Computed values

Within r2SCAN+rVV10, one Ag atom on free-standing monolayer 1H-MoS2 with two S vacancies, one in each face and as close as they can be, at 4% biaxial tension (at the transition state for passing through) is found to have an out-of-plane distance from the centre plane of the sheet of 1.49 angstrom, a Bader charge of Ag of -0.12 e, a local magnetic moment on the Ag atom from Hirshfeld partitioning of 0.10 Bohr magnetons, a M_tot of 3 Bohr magnetons, a nearest-neighbour Ag–Mo distance of 2.72 angstrom and a deformation energy, E_def, of the 2D sheet of 2.20 eV. Within r2SCAN+rVV10, single potassium adatom on suspended monolayer HfS₂ (1T polytype) without defects (transition state for permeation through the layer) is found to have an out-of-plane distance from the centre plane of the sheet of 0.51 angstrom, a Bader charge of K of 0.73 e, a nearest-neighbour K–Hf distance of 2.69 angstrom, a nearest-neighbour K–S distance of 2.71 angstrom and a deformation energy, E_def, of the 2D sheet of 4.82 eV. Within r2SCAN+rVV10, one Na atom on free-standing graphene with a four-atom hole (one C and its three neighbours) whose 6 rim atoms each carry one H (where it lands) (remark: this method missed its lab check) is found to have an out-of-plane distance from the centre plane of the sheet of 1.97 angstrom. single Pt atom on free-standing monolayer 1H-MoS₂ with a single Mo vacancy (transition state for permeation through the layer) was studied in r2SCAN+rVV10, where its out-of-plane distance from the centre plane of the sheet equals 0.52 angstrom, its Bader charge of Pt equals 0.19 e, its local magnetic moment on the Pt atom from Hirshfeld partitioning equals 0.00 Bohr magnetons, its M_tot equals 0 Bohr magnetons, its nearest-neighbour Pt–S distance equals 2.27 angstrom and its deformation energy, E_def, of the 2D sheet equals 0.22 eV. a lone Mo atom on free-standing graphene with a single C vacancy, strained by +2% biaxially (relaxed adsorption geometry) was studied in r2SCAN+rVV10 (remark: this method missed its lab check), where its out-of-plane distance from the centre plane of the sheet equals 1.29 angstrom. one Pd atom on defect-free freestanding single-layer 1H-WSe₂ (transition state for permeation through the layer) was studied in r2SCAN+rVV10, where its out-of-plane distance from the centre plane of the sheet equals 0.81 angstrom, its Bader charge of Pd equals -0.19 e, its local magnetic moment on the Pd atom from Hirshfeld partitioning equals 0.04 Bohr magnetons, its M_tot equals 0 Bohr magnetons, its nearest-neighbour Pd–Se distance equals 2.35 angstrom and its nearest-neighbour Pd–W distance equals 2.50 angstrom. one Sr atom on free-standing graphene with a divacancy whose 4 rim atoms are replaced by N (at the transition state for passing through) was studied in r2SCAN+rVV10, where its out-of-plane distance from the centre plane of the sheet equals 0.00 angstrom, its Bader charge of Sr equals 1.59 e, its local magnetic moment on the Sr atom from Hirshfeld partitioning equals 0.00 Bohr magnetons, its M_tot equals 0 Bohr magnetons, its nearest-neighbour Sr–N distance equals 2.26 angstrom and its nearest-neighbour Sr–C distance equals 2.73 angstrom. Within r2SCAN+rVV10, one Cd atom on free-standing graphene with a six-atom hole (one ring) (where it lands) (remark: this method missed its lab check) is found to have an out-of-plane distance from the centre plane of the sheet of 0.00 angstrom. Within rev-vdW-DF2, single Ca atom on free-standing monolayer 1H-TaS₂ with a single Ta vacancy (transition state for permeation through the layer) is found to have an out-of-plane distance from the centre plane of the sheet of 3.14 angstrom, a Bader charge of Ca of 1.44 e, a local magnetic moment on the Ca atom from Hirshfeld partitioning of 0.01 Bohr magnetons, a M_tot of 0.45 Bohr magnetons, a nearest-neighbour Ca–S distance of 2.53 angstrom and a deformation energy, E_def, of the 2D sheet of 0.77 eV. one silver adatom on free-standing graphene bearing a Stone-Wales defect (relaxed adsorption geometry) was studied in r2SCAN+rVV10 (remark: this method missed its lab check; the atom heals the defect), where its out-of-plane distance from the centre plane of the sheet equals 2.58 angstrom. Within r2SCAN+rVV10, single tin adatom on suspended monolayer ZrS₂ (1T polytype) without defects (transition state for permeation through the layer) is found to have an out-of-plane distance from the centre plane of the sheet of 0.84 angstrom, a Bader charge of Sn of 0.35 e, a local magnetic moment on the Sn atom from Hirshfeld partitioning of 0.00 Bohr magnetons, a M_tot of 0 Bohr magnetons, a nearest-neighbour Sn–S distance of 2.50 angstrom and a nearest-neighbour Sn–Zr distance of 2.75 angstrom. Within r2SCAN+rVV10, one Rh atom on free-standing graphene with a single C vacancy, at 4% biaxial tension (where it lands) (remark: this method missed its lab check) is found to have an out-of-plane distance from the centre plane of the sheet of 0.98 angstrom. one Ti atom on free-standing monolayer 1H-MoS2 with Re in place of one Mo (where it lands) was studied in r2SCAN+rVV10 (remark: this method missed its lab check), where its out-of-plane distance from the centre plane of the sheet equals 2.32 angstrom. Within r2SCAN+rVV10, single Hf atom on freestanding 1H-MoSe₂ monolayer with an Se divacancy formed by removing the top and bottom Se atoms of one column (transition state for permeation through the layer) is found to have an out-of-plane distance from the centre plane of the sheet of 0.80 angstrom, a Bader charge of Hf of 1.30 e, a local magnetic moment on the Hf atom from Hirshfeld partitioning of 0.00 Bohr magnetons, a M_tot of 0 Bohr magnetons, a nearest-neighbour Hf–Mo distance of 2.58 angstrom and a nearest-neighbour Hf–Se distance of 2.68 angstrom. one Ni atom on free-standing graphene with a six-atom hole (one ring) whose 6 rim atoms each carry one H (at the transition state for passing through) was studied in r2SCAN+rVV10, where its out-of-plane distance from the centre plane of the sheet equals 0.37 angstrom, its Bader charge of Ni equals 0.39 e, its local magnetic moment on the Ni atom from Hirshfeld partitioning equals 0.35 Bohr magnetons, its M_tot equals 0 Bohr magnetons, its nearest-neighbour Ni–H distance equals 1.73 angstrom and its nearest-neighbour Ni–C distance equals 1.90 angstrom. Within r2SCAN+rVV10, one Ni atom on free-standing monolayer 1H-MoS2 with Nb in place of one Mo (at the transition state for passing through) (remark: the path crosses beside the opening) is found to have an out-of-plane distance from the centre plane of the sheet of 0.00 angstrom, a Bader charge of Ni of 0.26 e, a local magnetic moment on the Ni atom from Hirshfeld partitioning of 0.21 Bohr magnetons, a M_tot of 1 Bohr magnetons, a nearest-neighbour Ni–Mo distance of 2.20 angstrom and a nearest-neighbour Ni–S distance of 2.38 angstrom. one Pd atom adsorbed on 4% biaxially tensile-strained free-standing pristine graphene (relaxed adsorption geometry) was studied in r2SCAN+rVV10 (remark: this method missed its lab check), where its out-of-plane distance from the centre plane of the sheet equals 2.03 angstrom. an isolated Ru atom on suspended defect-free single-layer 2H-MoS₂, strained 6% biaxially in tension (transition state for permeation through the layer) was studied in r2SCAN+rVV10, where its out-of-plane distance from the centre plane of the sheet equals 0.40 angstrom, its Bader charge of Ru equals 0.34 e, its local magnetic moment on the Ru atom from Hirshfeld partitioning equals 0.17 Bohr magnetons, its M_tot equals 0 Bohr magnetons, its nearest-neighbour Ru–S distance equals 2.30 angstrom and its nearest-neighbour Ru–Mo distance equals 2.33 angstrom. one Cs atom on free-standing pristine monolayer GaS (where it lands) was studied in r2SCAN+rVV10 (remark: this method missed its lab check), where its out-of-plane distance from the centre plane of the sheet equals 5.03 angstrom. one Fe atom on defect-free freestanding single-layer 1H-MoSe₂ (transition state for permeation through the layer) was studied in r2SCAN+rVV10, where its out-of-plane distance from the centre plane of the sheet equals 1.70 angstrom, its Bader charge of Fe equals 0.46 e, its local magnetic moment on the Fe atom from Hirshfeld partitioning equals 2.41 Bohr magnetons, its M_tot equals 2 Bohr magnetons, its nearest-neighbour Fe–Mo distance equals 2.17 angstrom and its nearest-neighbour Fe–Se distance equals 2.22 angstrom. one Mg atom on free-standing monolayer h-BN with a four-atom hole (one N and its three neighbours) whose 6 rim atoms each carry one H (at the transition state for passing through) was studied in r2SCAN+rVV10, where its out-of-plane distance from the centre plane of the sheet equals 0.00 angstrom, its Bader charge of Mg equals 0.51 e, its local magnetic moment on the Mg atom from Hirshfeld partitioning equals 0.00 Bohr magnetons, its M_tot equals 0 Bohr magnetons, its nearest-neighbour Mg–N distance equals 2.23 angstrom and its deformation energy, E_def, of the 2D sheet equals 0.91 eV. single tin adatom on suspended monolayer PtS₂ (1T polytype) without defects (in the ground-state configuration) was studied in r2SCAN+rVV10, where its out-of-plane distance from the centre plane of the sheet equals 0.87 angstrom, its Bader charge of Sn equals 1.54 e, its local magnetic moment on the Sn atom from Hirshfeld partitioning equals 0.00 Bohr magnetons, its M_tot equals 0 Bohr magnetons, its nearest-neighbour Sn–S distance equals 2.41 angstrom and its nearest-neighbour Sn–Pt distance equals 2.46 angstrom. single W atom on suspended 1H-MoS₂ monolayer with a nearest opposite-face pair of S vacancies at 6% biaxial tension (transition state for permeation through the layer) was studied in r2SCAN+rVV10, where its out-of-plane distance from the centre plane of the sheet equals 0.00 angstrom, its Bader charge of W equals 0.17 e, its local magnetic moment on the W atom from Hirshfeld partitioning equals 0.15 Bohr magnetons, its M_tot equals 2 Bohr magnetons, its nearest-neighbour W–Mo distance equals 2.38 angstrom and its deformation energy, E_def, of the 2D sheet equals 0.59 eV. single lithium adatom on suspended monolayer PtSe₂ (1T polytype) without defects (relaxed adsorption geometry) was studied in r2SCAN+rVV10 (remark: this method missed its lab check), where its out-of-plane distance from the centre plane of the sheet equals 2.76 angstrom. an Cs adatom on suspended graphene with a V4 vacancy (a C atom plus its three nearest neighbours) (relaxed adsorption geometry) was studied in r2SCAN+rVV10 (remark: this method missed its lab check), where its out-of-plane distance from the centre plane of the sheet equals 2.45 angstrom. single Pd atom on suspended monolayer h-BN with a six-atom nanopore (one ring missing), 6 rim atoms each saturated by one H (transition state for permeation through the layer) was studied in r2SCAN+rVV10, where its out-of-plane distance from the centre plane of the sheet equals 0.10 angstrom, its Bader charge of Pd equals -0.01 e, its local magnetic moment on the Pd atom from Hirshfeld partitioning equals 0.00 Bohr magnetons, its M_tot equals 0 Bohr magnetons, its nearest-neighbour Pd–H distance equals 1.83 angstrom and its deformation energy, E_def, of the 2D sheet equals 0.21 eV. single Cd atom on defective monolayer h-BN (free-standing, 4-atom vacancy: one N and its three first neighbours) (relaxed adsorption geometry) was studied in r2SCAN+rVV10 (remark: this method missed its lab check), where its out-of-plane distance from the centre plane of the sheet equals 0.02 angstrom. one tungsten atom on an unsupported 1H-WS₂ monolayer with two neighbouring columns of sulfur removed (relaxed adsorption geometry) was studied in r2SCAN+rVV10 (remark: this method missed its lab check), where its out-of-plane distance from the centre plane of the sheet equals 1.46 angstrom. Within r2SCAN+rVV10, one Na atom on free-standing monolayer 1H-WS2 with a vacancy of one W and all its six S neighbours (at its deepest site) is found to have an out-of-plane distance from the centre plane of the sheet of 1.51 angstrom, a Bader charge of Na of 0.85 e, a local magnetic moment on the Na atom from Hirshfeld partitioning of 0.06 Bohr magnetons, a M_tot of 5 Bohr magnetons and a nearest-neighbour Na–W distance of 3.45 angstrom. Within r2SCAN+rVV10, single iron adatom on suspended monolayer HfS₂ (1T polytype) without defects (transition state for permeation through the layer) is found to have an out-of-plane distance from the centre plane of the sheet of 0.00 angstrom, a Bader charge of Fe of 0.46 e, a local magnetic moment on the Fe atom from Hirshfeld partitioning of 2.57 Bohr magnetons, a M_tot of 2 Bohr magnetons, a nearest-neighbour Fe–S distance of 2.25 angstrom and a nearest-neighbour Fe–Hf distance of 2.50 angstrom. Within r2SCAN+rVV10, isolated Y atom on substrate-free 1T-SnS₂ single layer with a cross-layer S vacancy pair on nearest-neighbour top and bottom sites (transition state for permeation through the layer) is found to have an out-of-plane distance from the centre plane of the sheet of 1.77 angstrom, a Bader charge of Y of 1.86 e, a local magnetic moment on the Y atom from Hirshfeld partitioning of 0.05 Bohr magnetons, a M_tot of 1 Bohr magnetons, a nearest-neighbour Y–S distance of 2.59 angstrom and a nearest-neighbour Y–Sn distance of 3.05 angstrom. single iron adatom on suspended monolayer ZrS₂ (1T polytype) without defects (relaxed adsorption geometry) was studied in r2SCAN+rVV10 (remark: this method missed its lab check), where its out-of-plane distance from the centre plane of the sheet equals 1.99 angstrom.